## α-GaN, iron–sulfur defect pair (Fe$_\text{Ga}$–S$_\text{N}$), charge 0, spin 2, about Cs symmetry, nucleus: Ga with 4 N at 1.90 to 1.97 Å, 3.27 Å from the atom with the most spin, mean of 2 alike
HSE results
remark: the isotropic part lacks core polarization
principal ⁶⁹Ga hyperfine value (smallest in size): 7.70 MHz
principal ⁶⁹Ga hyperfine value (middle in size): 8.56 MHz
principal ⁶⁹Ga hyperfine value (largest in size): 10.3 MHz